Q: What does LAK give for Heusler FeCo<sub>2</sub>Si?
A: The calculated band gap is 0.00 eV.

Q: What does SevenNet-0 (machine-learned potential) give for nickeline (nickel monoarsenide) (P6<sub>3</sub>/mmc, hexagonal) (-0.8% equibiaxial strain in (0001)) (remark: without LO-TO splitting)?
A: The highest zone-center phonon frequency is 191 cm-1.

Task: estimate the PW91 result for NaGdGa6 (P4/mmm) (-4.5% biaxial strain in the (110) plane, other dimensions held).
Answer: calculated band gap 0.00 eV

Task: estimate the PET-OMAD-S (machine-learned potential) result for delafossite copper tantalum nitride (-3% axial strain in the [1-100] direction).
Answer: energy relative to the unstrained cell 9.151 meV/atom and uniaxial stress, positive in tension -8.352 GPa

Task: estimate the HSE06@PBE result for AlBN2 (P3m1) (at 4 GPa).
Answer: calculated band gap 5.51 eV

Task: estimate the DFT-PBE result for tetragonal Ba<sub>2</sub>ZrSnO<sub>6</sub> (P4/mmm, tetragonal).
Answer: lattice constant a 4.224 Å, lattice constant c 8.377 Å, density 6.451 g/cm³ and mean distance to the nearest neighbour 2.270 Å

Q: What does optB88-vdW give for rhombohedral PtCoOSe (R3m, rhombohedral) (+2.25% axial strain in the [1-100] direction)?
A: The volume is 14.4 Å³/atom.

Task: estimate the MACE-MPA-0 (machine-learned potential) result for Hf4SnGeSi2O16 (P-4m2) (-1.6% uniaxial strain along [001]).
Answer: energy relative to the unstrained cell 3.225 meV/atom and uniaxial stress, positive in tension -5.540 GPa

Q: What does rev-vdW-DF2 give for tetragonal Sr<sub>2</sub>ZrSnO<sub>6</sub> (I4/m, tetragonal) (remark: doubtful: it includes the strain energy of another functional's geometry)?
A: The energy relative to the Amm2 structure is -47.93 meV/atom.

Task: estimate the PBE+D3(BJ) result for a sheet of Ge (remark: doubtful).
Answer: work function 4.42 eV

Task: estimate the DFT (r2SCAN) result for Al3V3N8 (Pm) (remark: doubtful: it includes the strain energy of another functional's geometry).
Answer: formation energy -1.00 eV/atom

Q: What does HSEsol give for tetragonal CuBiO<sub>2</sub> (P4mm, tetragonal)?
A: The calculated band gap is 0.00 eV.